Computed values

Formula  Symmetry  System  expt.  Functional  Remark  Magnetization M [μB per atom]
FeAlSn  I4mm  +0.75% biaxial strain parallel to (001)  -  SOGGA11  -  0.33
Zr3Co3Zn2Hg  Amm2  -  -  HISS  -  0.41
BaMn4O7  P63/m  -  -  HSE06 hybrid DFT  not the ground state  1.33
FeCo4Ni4  I4/mmm  -  -  MS1  -  1.38
K2MoBr5I  I4mm  -  -  HSE06 hybrid DFT  -  0.22
BaLaNiSbO6  Cm  2 GPa  -  DFT (PBEsol)  -  0.20
wurtzite MnS  -  1.5 GPa  -  HSE06 hybrid DFT  not the ground state  2.50
CoPt4Ge3  I4/mmm  -  -  r2SCAN meta-GGA  -  0.00
Mn2N  Pnnm  -1% biaxial strain parallel to (001)  -  DFT (PBEsol)  -  1.15
rutile VO2  P42/mnm  +1.5% shear strain between [001] and [100]  -  PBEsol+U  -  0.33
Fe2WCSn  P4/mmm  +2% biaxial strain in the (001) plane  -  DFT-LDA  -  0.65
HoNiBi  F-43m  -  -  HSE06 hybrid DFT  -  1.25
ThCr2Si2-type SmCo2P2  -  ε_[001] = -0.8%, uniaxial  -  r2SCAN+SOC  doubtful: the cells may be in different spin or electronic states, so their differences needn't come from the stated change  1.38
Ca2Co2N3  C2/m  15 GPa  -  DFT (PBEsol)  -  0.00
L21 MnCo2Al  -  -1.5% biaxial strain parallel to (001)  unstrained MnCo2Al (Fm-3m): saturation moment per atom = 1 μB  PBEsol+SOC  -  1.00
BaMnCO3F2  P6_3/m  alternating spin-up and spin-down (0001) planes  -  mTASK  -  0.00
MnWN2  P6_3/mmc  -  -  PBEsol+SOC  -  0.62
SrFeAl2  Cmcm  -  -  HSE06 hybrid DFT  not the ground state  0.71
Gd3HfO  P-4m2  -  -  PBEsol+U  -  0.00
Cr3Te2Se2  C2/m  magnetic ordering: ferromagnetic  -  r2SCAN meta-GGA  -  1.43
Fe4CoNi3B4  Amm2  -  -  r2SCAN meta-GGA  -  0.96
WMn2AlB4  Pmmm  using the CrMn2AlB4 cell parameters  -  rSCAN  -  0.36
Hf3VCo4  P4/mmm  -  -  HSE06 hybrid DFT  -  0.64
CsVSb  P4/nmm  -  -  DFT-LDA  -  0.00